{"formula": "Sc2HfZr6 intermetallic", "sg": "C2/m, monoclinic", "xc": "r²SCAN", "states at the Fermi level [per eV per atom]": 1.07}
{"formula": "Hf3Zr3FeAl2 intermetallic", "sg": "P-62m, hexagonal", "xc": "r²SCAN", "Curie Weiss temperature [K]": 231}
{"formula": "Ba2RhInN (barium rhodium indium nitride)", "sg": "P4/mmm, tetragonal", "xc": "r2SCAN+rVV10", "interband ε2 (3 eV)": 6.2, "interband ε2 (5 eV)": 4.1}
{"formula": "C12H12AgN3O5", "sg": "P-1, triclinic", "xc": "r2SCAN+rVV10", "mean Bader basin volume (Ag) [Å³]": 19.3, "mean Bader basin volume (C) [Å³]": 8.9, "mean Bader basin volume (O) [Å³]": 14.2, "mean Bader basin volume (N) [Å³]": 10.6, "mean Bader basin volume (H) [Å³]": 6.0}
{"formula": "Ag2NiPdF6 (silver nickel palladium fluoride)", "sg": "P-1, triclinic", "xc": "r2SCAN+U", "mean Bader basin volume (Ag) [Å³]": 18.5, "mean Bader basin volume (Ni) [Å³]": 8.6, "mean Bader basin volume (Pd) [Å³]": 16.2, "mean Bader basin volume (F) [Å³]": 12.0}
{"formula": "Cr3B2 (chromium boride)", "sg": "P4/mbm, tetragonal", "xc": "r²SCAN", "plasma frequency [eV]": 2.57, "rms Fermi velocity [×10⁵ m/s]": 1.85, "resistivity times mean free path [×10⁻¹⁶ Ω m²]": 15.3, "lowest plasma frequency [eV]": 2.44, "highest plasma frequency [eV]": 2.80, "resistivity times mean free path along best axis [×10⁻¹⁶ Ω m²]": 13.2}
{"formula": "ScPt4ZnGa2 intermetallic", "sg": "P4/mmm, tetragonal", "xc": "r²SCAN", "plasma frequency [eV]": 6.04, "rms Fermi velocity [×10⁵ m/s]": 8.94, "resistivity times mean free path [×10⁻¹⁶ Ω m²]": 12.2, "lowest plasma frequency [eV]": 2.16, "highest plasma frequency [eV]": 7.24, "resistivity times mean free path along best axis [×10⁻¹⁶ Ω m²]": 8.59}
{"formula": "Ti2NbPtN (titanium niobium platinum nitride)", "sg": "P4/mmm, tetragonal", "xc": "r²SCAN", "site moments (Ti) [μB]": 0.19, "site moments (Nb) [μB]": 0.15}
{"formula": "C9H12N2O5", "sg": "P21", "xc": "r2SCAN+rVV10 shifted to the HSE06 gap", "refractive index at 589 nm (along c)": 1.57, "refractive index at 589 nm (along b)": 1.74, "refractive index at 589 nm (perpendicular to the bc plane)": 1.77}
{"formula": "MnCr2O8 (manganese chromium oxide)", "sg": "P-3, trigonal", "xc": "r2SCAN+U+rVV10", "magnetisation [T]": 0.25}
{"formula": "Cu2 S2 Se2 Si1 Zn1", "sg": "Fmm2, orthorhombic", "xc": "r²SCAN", "electron mass (along b) [m_e]": 0.19, "electron mass (along a) [m_e]": 0.20, "electron mass (along c) [m_e]": 0.24}
{"formula": "Pd3Ge (palladium germanide)", "sg": "Pnma, orthorhombic", "xc": "r²SCAN", "volume [Å³ per atom]": 15.2}
{"formula": "Cl4 Cs2 F2 Pu1", "sg": "C2/m, monoclinic", "xc": "r2SCAN+rVV10", "calculated least direct gap [eV]": 1.57, "calculated band gap with spin-orbit coupling [eV]": 1.42}
{"formula": "CH6Cl5Hg2N3", "sg": "C222_1, orthorhombic", "xc": "r2SCAN+rVV10", "formation energy [eV per atom]": -0.62}
{"formula": "CuTiTe2 (copper titanium telluride)", "sg": "P2_1/m, monoclinic", "xc": "r²SCAN", "electrons per atom (filled shells, Cu 3d)": 9.8, "band centre from the Fermi level (filled shells, Cu 3d) [eV]": -3.00, "electrons per atom (filled shells, Ti 3d)": 2.8, "band centre from the Fermi level (filled shells, Ti 3d) [eV]": -1.93, "electrons per atom (filled shells, Te 5s)": 1.8, "band centre from the Fermi level (filled shells, Te 5s) [eV]": -11.76}
{"formula": "Tl2MnCrS4 (thallium manganese chromium sulfide)", "sg": "Fddd, orthorhombic", "xc": "HSE06", "calculated band gap [eV]": 1.42}